Computed values

We ran r2SCAN+rVV10 on r2SCAN geometries on one impact of a neutral 35 eV Ar atom on amorphous SiO2 slab bearing 1.4 free OH groups per square nanometer (incident along the normal, aimed at a point 0.1 Å from the highest Si atom, on a line that passes 1.28 Å from O at the top and 1.96 Å from H 0.1 Å above the top, slab at 0 K, at the moment of the greatest force on the projectile) (remark: not checked against measurements; one trajectory, not a mean; a learned potential made the glass) and found that its system potential energy measured from that of the unperturbed target and the free projectile is 16.29 eV. When one impact of a neutral 15 eV Ar atom on clean Cu(111) (incident along the normal, aimed at a point 0.1 Å from the highest Cu atom, on a line that passes 0.10 Å from Cu at the top and 1.36 Å from Cu 2.1 Å below the top, slab at 0 K, at the moment of the greatest force on the projectile) is calculated with RPBE on r2SCAN geometries (remark: not checked against measurements; one trajectory, not a mean), the system potential energy measured from that of the unperturbed target and the free projectile is 10.97 eV.